Calculated properties

Q: What does HSE give for α-AlNaO2?
A: The calculated band-gap energy is 6.78 eV.

Q: What does vdW-DF-cx give for CdI2-type HfS2?
A: The calculated band-gap energy is 0.79 eV.
Experiment gives it a band gap of 2.0 eV (indirect).

Task: estimate the DFT-LDA result for Nb on the Zr site in S4SnZr in P-3m1 (doped with 16.7% niobium) (remark: doubtful: the moment doesn't fit the electron count, so bands are partly filled on this k-mesh).
Answer: net spin magnetic moment per cell 0.606 μB and maximum local spin moment 0.218 μB

Task: estimate the PET-MAD-S 1.6 (machine-learned potential) result for the (111) surface of Ni3Si in Pm-3m (4.0 Å film).
Answer: surface energy 2.16 J m-2